Simulation summary

heavily boron-doped 4H-SiC (P6_3mc) with 0.781% carbon-site substitution (3.8×10²⁰ cm⁻³), charge-neutral periodic doping, quasicubic site bonded to 4 silicon atoms, cell fixed to the undoped r2SCAN lattice, dopant site symmetry 3m, no spin-orbit interaction
functional: LAK on r²SCAN geometries
remark: not checked against measurements; another form is close in energy, and other methods may prefer it; its carriers are neither clearly free nor bound; the valence band edge is ill-defined
computed majority-spin in-gap impurity band centroid above the valence band edge: 0.06 eV
computed lower edge of the majority-spin in-gap impurity band relative to the VBM: -0.10 eV
computed upper limit of the majority-spin band of impurity gap states above the valence-band maximum (VBM): 0.15 eV
electron occupancy of the in-gap impurity band in the majority-spin channel: 85 %
weight of the majority-spin in-gap impurity states on the B site: 13 %
weight on the first coordination shell of B of the majority-spin impurity band (IB) within the bandgap: 13 %

heavily gallium-doped 4H-SiC (P6_3mc) with 1.56% carbon-site substitution (7.6×10²⁰ cm⁻³), charge-neutral periodic doping, hexagonal site bonded to 4 silicon atoms, cell fixed to the undoped r2SCAN lattice, dopant site symmetry 3m, no spin-orbit interaction
functional: DFT-r2SCAN
remark: not checked against measurements; another form is close in energy, and other methods may prefer it
computed majority-spin in-gap impurity band centroid above the valence band edge: 0.81 eV
computed lower edge of the majority-spin in-gap impurity band relative to the VBM: 0.55 eV
computed upper limit of the majority-spin band of impurity gap states above the valence-band maximum (VBM): 1.06 eV
electron occupancy of the in-gap impurity band in the majority-spin channel: 100 %
weight of the majority-spin in-gap impurity states on the Ga site: 29 %
weight on the first coordination shell of Ga of the majority-spin impurity band (IB) within the bandgap: 24 %